Calculated properties

| formula | space group | functional | heat of formation [eV/atom] |
|---|---|---|---|
| EuPtIn | Pnma | DFT-PBE | -0.87 |
| monoclinic CrLi₂Cl₃F | C2/m | r2SCAN+U | -2.00 |